Computed values

ScNbO4 (scandium orthoniobate) (Cmmm, #65), ε = +1.6% along [100], all other strain components zero / HLE16 / CBM effective mass 0.93 mₑ
C12H8N2O4 (P-1, #2), external pressure of 2 GPa / MS0 / CBM effective mass 0.92 mₑ
Sb4O2S2TeSe (P-1, #2), ordered P-1 structure with 100% unlike-atom pairs / r²SCAN+D3(BJ) / CBM effective mass 0.26 mₑ
CsHgTlCl6 (P312, #149) / HSEsol / CBM effective mass 0.83 mₑ
Al4PAsSb2 (Cm, #8), ε_[001] = -1.5%, uniaxial / mBJ / CBM effective mass 0.40 mₑ
SbAlAs2 (P3m1, #156) / TASK / CBM effective mass 0.31 mₑ
Li4Sr4Bi3Sb (I4mm, #107), ε_[100] = +1.5%, uniaxial / r2SCAN (remark: doubtful) / CBM effective mass 0.54 mₑ
rhombohedral Se (R-3), at 1.5 GPa / LDA / CBM effective mass 0.34 mₑ